DFT results

With PBEsol ΔSCF on r2SCAN+rVV10 geometries, we obtain for a C atom (bonded to H, 2 C and Ru; C-C 1.41 Å, C-Ru 2.25 Å; one of 6 alike) of intact adsorbed (benzene)(1,3-cyclohexadiene)ruthenium on Ru(0001) with one hcp-bound O atom per four top-layer Ru atoms (2×2 periodicity) (θ = 0.99 nm⁻²) (remark: not checked against measurements) a core-level C 1s binding-energy shift (relative to C bonded to H, 2 C and Ru in gaseous Ru(C6H6)(chd), 1.41, 1.42 and 2.24 Å from its heavy neighbours, after adding the adsorbate-free surface's work function) of -0.06 eV. Calculations on a C atom (in C9H17HfN2O3; bonded to 2 H, N and O) of the adsorbed product of the step O-Hf(C5H5)(NMe2)2* + O3 → O-Hf(C5H5)(NMe2)(NMeCH2-OOOH)* (earlier: HfCp(NMe2)3 binds at O-H and loses NMe2 as HNMe2) on hydroxylated monoclinic HfO2(-111), with 2.3 terminal OH and 2.3 bridging OH per nm² (coverage 0.76 per nm²) with HSE06 ΔSCF on r2SCAN+rVV10 geometries (remark: not checked against measurements; the product may have lower forms) yield a C 1s binding energy shift vs. C bound to 3 H and N in HfCp(NMe2)3 vapor of 1.43 eV. With PBEsol ΔSCF on r2SCAN+rVV10 geometries, we obtain for a C atom (in C5H5; bonded to H and 2 C, and to 2 W of the surface) of the adsorbed product of the step RuCp2 → Ru(C5H5)* + C5H5* on W(110) (clean surface) (θ = 0.88 nm⁻²) (remark: not checked against measurements; the product may have lower forms) a C 1s XPS chemical shift vs. C bonded to H, 2 C and Ru in RuCp2 vapor with the work function of the adsorbate-free surface added of -0.89 eV. With HSE06 ΔSCF on r2SCAN+rVV10 geometries, we obtain for a C atom (in a molecule with no bond to the surface; bonded to 3 H and C) of intact adsorbed BuSH on a-SiO<sub>2</sub> functionalized with OH at 4.1 groups/nm² (θ = 0.69 nm⁻²) (remark: not checked against measurements; one small patch, and a learned potential made the glass; the surface is metastable, as it has a lower form) a core-level C 1s binding-energy shift (relative to C bonded to 3 H and C in gaseous BuSH) of -1.12 eV. With RPBE ΔSCF on r2SCAN+rVV10 geometries, we obtain for a C atom (bonded to 3 H and N; one of 6 alike) of intact adsorbed ZrCp(NMe2)3 on bare (110) face of RuAl (θ = 1.00 nm⁻²) (remark: not checked against measurements) a C 1s binding energy plus the adsorbate-free surface's work function, minus the 1s binding energy of C bonded to 3 H and N in gas-phase ZrCp(NMe2)3 of -0.66 eV. With PBEsol ΔSCF on r2SCAN+rVV10 geometries, we obtain for a C atom (in C2H6N; bonded to 3 H and N; one of 2 alike) of reacted ZrCp(NMe2)3 (split into C9H17N2Zr (on Ir) and C2H6N (on Ir)) on Ir(111) (clean surface) (θ = 0.98 nm⁻²) (remark: not checked against measurements; other products may be lower) a C 1s binding energy plus the adsorbate-free surface's work function, minus the 1s binding energy of C bonded to 3 H and N in gas-phase ZrCp(NMe2)3 of 0.04 eV. With r2SCAN ΔSCF on r2SCAN+rVV10 geometries, we obtain for a C atom (bonded to 2 H and 2 C; C-C 1.52 Å) of intact adsorbed BuNH2 on bare Mo(110) (coverage 0.89 per nm²) (remark: not checked against measurements; the hole is probably overscreened in this small cell) a core-level C 1s binding-energy shift (relative to C bonded to 2 H and 2 C in gaseous BuNH2, 1.52 and 1.52 Å from its heavy neighbours, after adding the adsorbate-free surface's work function) of -0.76 eV and a final-state (screening) part of the C 1s shift (relative to C bonded to 2 H and 2 C in gaseous BuNH2, 1.52 and 1.52 Å from its heavy neighbours, after adding the adsorbate-free surface's work function) of -1.94 eV. With PBEsol ΔSCF on r2SCAN+rVV10 geometries, we obtain for a C atom (in C2H4; bonded to 2 H and C, and to Si of the surface; one of 2 alike) of reacted C2H4 (inserted into a surface Si-Si bond) on Si(100)(2×1) with 0.5 ML OH and 0.5 ML H paired on each dimer, with OH confined to one side of the row (θ = 0.85 nm⁻²) (remark: not checked against measurements; other products may be lower) a C 1s core-electron binding energy shift (ΔCEBE) relative to C bound to 2 H and C in an isolated C<sub>2</sub>H<sub>4</sub> molecule of -2.31 eV. With HSE06 ΔSCF on r2SCAN geometries, we obtain for C on O's site next to Cl on O's site in alpha-Al2O3 [R-3c] (charge +1, atom: C with 4 Al at 1.97 to 2.08 Å and 1 Cl at 1.99 Å, part of the defect) (remark: such values missed their lab check) a C 1s core-level binding energy shift relative to substitutional C on the Al site in charge state +1 of -8.27 eV. With PBEsol ΔSCF on r2SCAN+rVV10 geometries, we obtain for a C atom (bonded to 2 H, O and C) of intact adsorbed EtOH on bare Cu(111) (coverage 1.14 per nm²) (remark: not checked against measurements; the hole is probably overscreened in this small cell) a core-level C 1s binding-energy shift (relative to C bonded to 2 H, O and C in gaseous EtOH, after adding the adsorbate-free surface's work function) of -0.94 eV. Calculations on a C atom (in C4H9O; bonded to 2 H and 2 C; one of 2 alike) of reacted butanal (turned into C4H9O (with H from the slab, on Si)) on Si0.5Ge0.5(100)-(2×1), with one H on each dimer atom (coverage 0.82 per nm²) with PBEsol ΔSCF on r2SCAN+rVV10 geometries (remark: not checked against measurements; one random arrangement of the alloy; other products may be lower) yield a core-level C 1s binding-energy shift (relative to C bonded to 2 H and 2 C in gaseous butanal, 1.52 and 1.52 Å from its heavy neighbours) of -1.73 eV. Calculations on a C atom (bonded to 3 H and C; C-C 1.50 Å) of intact adsorbed acetylacetone (enol) on bare TiSi<sub>2</sub> (001) substrate (C54 phase) (θ = 0.64 nm⁻²) with RPBE ΔSCF on r2SCAN+rVV10 geometries (remark: not checked against measurements; the thin slab distorts; the surface is metastable, as it has a lower form; the hole is probably overscreened in this small cell; a charge-transfer final state, so the main line may lie higher) yield a core-level C 1s binding-energy shift (relative to C bonded to 3 H and C in gaseous Hacac, 1.50 Å from its heavy neighbour, after adding the adsorbate-free surface's work function) of -1.43 eV.